First-principles data

Ba3In2O6 [I4/mmm, tetragonal], uniaxial strain ε = -1% along [110]
functional: r²SCAN50
calculated smallest direct gap: 5.832 eV

Cu3ZnGa2 [P4/mmm, tetragonal], keeping the Ir3ZnGa2 lattice
functional: r²SCAN
calculated band gap: 0.0 eV

RhIrNi2Al4 [Pmm2]
functional: GGA-PBEsol
elastic Debye temperature: 383.3 K

LaCu2InO4 [P-3m1, trigonal], ε_biax = -3% in the (0001) plane
functional: HSE06
calculated smallest direct gap: 2.695 eV
energy relative to the unstrained cell: 15.95 meV/atom
mean in-plane stress, positive in tension: -5.470 GPa

ZnCN2 [R-3m, rhombohedral]
functional: PET-OMat-S (machine-learned potential)
bulk modulus: 100 GPa

LaBi4AgS8 [R3m, rhombohedral]
functional: PET-OMat-S (machine-learned potential)
volume: 29 Å³ per atom

MnAlSi [Pnma, orthorhombic]
functional: PET-OMat-S (machine-learned potential)
shear modulus (Hill average): 131.9 GPa
Young's modulus (Hill average): 319.2 GPa
Poisson's ratio (Hill average): 0.210
longitudinal speed of sound in a polycrystal: 8.464 km/s
transverse speed of sound in a polycrystal: 5.129 km/s
elastic Debye temperature: 734.2 K

B2 RhAl [Pm-3m, cubic], ε_biax = -3% in the (110) plane
functional: rev-vdW-DF2
lowest optical phonon at the zone centre (negative if imaginary): 255.7 cm⁻¹

ordered Mg0.25Hg0.75S [I-42m, tetragonal]
functional: r²SCAN
lowest optical phonon at the zone centre (negative if imaginary): 25.53 cm⁻¹

Sr2AuAs [R3m, rhombohedral]
functional: LDA
volume: 30 Å³ per atom

Mg4PdCu [I422]
functional: LDA
formation energy: -0.3 eV per atom

TiCo2ZnGe2 [P-3m1]
functional: vdW-DF2
volume: 15 Å³ per atom